First-principles data

Compound	Space group	System	Method	Remark	Specific surface energy [J/m²]
NiCu2Zn3	P4/mmm	(110) surface, 3.7 Å film	GGA-PBEsol	-	1.55
monoclinic Mg3Hf2TiN6	C2/m	(100) surface plane, thickness t = 6.6 Å	HSEsol	doubtful: it includes the strain energy of another functional's geometry	1.31
tetragonal Pd2Ag2Al	I4/mmm	(110) surface plane, thickness t = 8.2 Å	MS0	doubtful: it includes the strain energy of another functional's geometry	1.34
Al2C	P-3m1	(11-20) surface, 7.7 Å film	r²SCAN	-	2.01
rhombohedral LiLuTe2	R-3m	(11-20) surface plane, thickness t = 18.9 Å	PET-OMAD-S (machine-learned potential)	-	0.49
tetragonal VAgAl2	P4/mmm	(110) surface plane, thickness t = 7.8 Å	HSE06	doubtful: it includes the strain energy of another functional's geometry	1.57
Sc4Rh5In	P4/mmm	(101) surface, 12.6 Å film	GGA-PBEsol	-	2.25
MgAu3Zn4	C2/m	(010) surface, 5.5 Å film	BEEF-vdW	doubtful: it includes the strain energy of another functional's geometry	0.96
monoclinic Au2Cu8Si	C2/m	(100) surface plane, thickness t = 12.7 Å	r²SCAN	-	1.45
orthorhombic Hf2MoPtSi2	Pmn2_1	(010) surface plane, thickness t = 13.4 Å	GGA-PBEsol	-	2.81
orthorhombic NaBi3O4Br2	Amm2	(110) surface plane, thickness t = 3.9 Å	r²SCAN	-	0.47
cubic NbCo2Ga	Fm-3m	(110) surface plane, thickness t = 8.3 Å	CHGNet 0.3.0 (machine-learned potential)	-	1.05